Computed values

With r2SCAN+SOC, we obtain for NH4MnAs3S6 (space group R3) a magneto-crystalline anisotropy energy density K_MCA of 0.0088 MJ/m³ and a magnetic anisotropy energy (MAE) of 0.015 meV per magnetic atom.
Calculations on BiPO4 (space group P21/m) with r2SCAN shifted to the HSE06 gap yield a 589 nm refractive index along an indicatrix axis inclined at 34° to a of 1.92, a real part of the refractive index for E ∥ b at 589 nm of 1.94 and a principal refractive index at 589 nm (axis inclined 41° to c) of 2.01.
Calculations on RePO5 (space group C2/c) with DFT-r2SCAN yield an average net Bader charge per Re atom of 2.70 e, an average net Bader charge per P atom of 3.91 e and an average net Bader charge per O atom of -1.32 e.
Calculations on SrYCuTeS2 (space group Cmcm) with r2SCAN+rVV10 yield a VBM-referenced center of mass of the occupied Te 5p partial DOS of -2.81 eV, a sulfur 3p occupation number per atom of 5.0 and a VBM-referenced center of mass of the occupied S 3p partial DOS of -3.34 eV.
Calculations on C2H10Cr2N2O7 (space group C2/c) with r2SCAN+U+rVV10 yield an elastic constant C11 of 64.1 GPa, an elastic constant C12 of 16.4 GPa, an elastic constant C13 of 27.3 GPa, an elastic constant C22 of 64.7 GPa, an elastic constant C23 of 10.4 GPa and an elastic constant C33 of 40.9 GPa.
Calculations on Na3Eu3GaSb4 (space group P6_3mc) with r2SCAN+rVV10 yield a volume of 30.8 Å^3/atom.
Calculations on Mn3Cr2Ti(PO4)6 (space group P1) with r2SCAN+U yield a K_0 of 138 GPa.
With DFT-r2SCAN, we obtain for Sc6Sn2C (space group Fm-3m) a reflectance at 450 nm of 46 %, a reflectance at 550 nm of 43 %, a reflectance at 633 nm of 40 % and a reflectance at 650 nm of 39 %.